Calculated properties

compound; symmetry; case; functional; remark; result
WMoS4; P-6m2; +0.5% biaxial strain in the (0001) plane; MACE-MPA-0+D3(BJ) (machine-learned potential); -; "strain energy 0.936 meV/atom; average in-plane stress (tensile positive) 1.657 GPa"
monoclinic Ni4Pt3Fe5; Pm; -1.2% biaxial strain in the (001) plane; GGA-PBEsol; -; "maximum first-shell Fe–neighbour separation r_max 2.692 Å; ε⊥ (normal to the (001) plane) 1.011 %"
triclinic VCo4GeO8; P1; -; PBE+U; -; highest spin magnetic moment among all atomic sites 2.710 Bohr magnetons
orthorhombic NbTaSb2; Imm2; -; MACE-MPA-0 (machine-learned potential); -; bulk modulus B0 148 GPa
rhombohedral Mn3CoLi2O8; R3m; -1% biaxial strain in the (0001) plane; PBEsol+U; -; magnetic moment 0.43 μB/atom
orthorhombic Sn2GeSi; Pmm2; -; GFN1-xTB (tight binding); without LO-TO splitting; highest optical phonon frequency at Γ 345 1/cm
tetragonal WCaBa2S6; I4/m; +3% biaxial strain in the (100) plane; vdW-DF2; -; "strain energy 12.30 meV/atom; average in-plane stress (tensile positive) 2.358 GPa"
monoclinic SnMg3O4; C2/m; -; MACE-MPA-0 (machine-learned potential); -; enthalpy of formation -2.22 eV per atom